Calculated properties

With r2SCAN, we obtain for cubic Ag<sub>2</sub>Se (silver selenide) (Fd-3m) a theoretical band gap of 2.68 eV. When Ag2Se (P212121) is measured, the band gap is 0.08 eV (293 K).

With HSEsol, we obtain for CaBiO2Br (P21/m) a theoretical band gap of 4.47 eV.

With r2SCAN, we obtain for BaPd(CN)4 (P4/mmm) a theoretical band gap of 3.16 eV.

Calculations on tetragonal LaMnPdSi<sub>2</sub> (I-4m2) with r2SCAN yield a theoretical band gap of 0.00 eV.

Calculations on tetragonal KB<sub>3</sub>P<sub>4</sub> (P-42<sub>1</sub>m) with r2SCAN+rVV10 yield a theoretical band gap of 2.09 eV.

With r2SCAN, we obtain for Heusler ScCu<sub>2</sub>Ga (Fm-3m) a theoretical band gap of 0.00 eV.

With HSE06, we obtain for monoclinic KB<sub>2</sub>AsO<sub>6</sub> (Cc) a theoretical band gap of 4.55 eV.

With DD-r2SCANH with spin-orbit coupling, we obtain for cubic perovskite CsHgF<sub>3</sub> a theoretical band gap of 4.35 eV.

Calculations on NaLa(CO3)2 (Pmc21) with PBE0 yield a theoretical band gap of 7.37 eV.

With DD-r2SCANH with spin-orbit coupling, we obtain for orthorhombic KGeCl<sub>3</sub> (potassium germanium chloride) (P2<sub>1</sub>2<sub>1</sub>2<sub>1</sub>) a theoretical band gap of 6.19 eV.

With PBE0, we obtain for NaLuHgF6 (P-62c) a theoretical band gap of 5.71 eV.

With HSE06, we obtain for monoclinic Cs<sub>2</sub>HgSnPo<sub>4</sub> (C2) a theoretical band gap of 1.02 eV.

With HSE06, we obtain for orthorhombic Cs<sub>2</sub>PtAs<sub>2</sub> (Pnma) a theoretical band gap of 1.88 eV.

Calculations on Cs2PdI4 (#123) with DD-r2SCANH with spin-orbit coupling yield a theoretical band gap of 2.93 eV.

With r2SCAN, we obtain for hexagonal TiFeSi (P-62m) (treated as non-magnetic) a theoretical band gap of 0.00 eV.

Calculations on Lu(OH)F2 (Pnma) with r2SCAN yield a theoretical band gap of 6.22 eV.